{"formula": "a-SiO2 with 4.1 surface OH sites per nm²", "case": "band of the O-H stretch of OH bonded to Si (2 modes per cell) at the reacting site before the step O-H* + Si(nPr)(OMe)3 → O-Si(OMe)3* + C3H8, 1.5 nm² per periodic cell", "xc": "GGA-PBEsol", "remark": "one small patch, and a learned potential made the glass", "mean length of the stretching bonds [Å]": 0.970}
{"formula": "tetragonal AlGaSb₂", "sg": "P4̄m2", "case": "bismuth replacing aluminum, alloy with an ordered atomic arrangement", "xc": "HSE", "distance from the Bi atom to its nearest neighbour, Sb (charge +2) [Å]": 2.88, "displacement of the Bi atom from the lattice site (charge +2) [Å]": 0.02}
{"formula": "H_i defect in amorphous In-Si oxide, cation ratio In:Si = 5:1", "case": "charge state q = +1, hydroxyl with r(O–In) = 2.12, 2.19, 2.30 Å and r(H···O) = 1.99 Å to the next O", "xc": "r²SCAN", "remark": "a learned potential made the glass; this method's wavenumbers just missed their lab check", "harmonic O-H stretch wavenumber [cm-1]": 3506, "O-H bond length [Å]": 0.978, "Bader charge of H [e]": 0.62}
{"formula": "an O vacancy with added 2 F near the interface of amorphous HfO2 on monolayer MoS2", "case": "1.1 Å into the amorphous HfO2 from interface 1", "xc": "HSE06+D3(BJ)", "remark": "one site in one model; the defect moves or rebonds away from this site; includes a wider rearrangement of the stack; not checked against measurements", "binding energy (positive if bound) relative to 2 free F atoms (charge 0 before and after) [eV]": 12.11}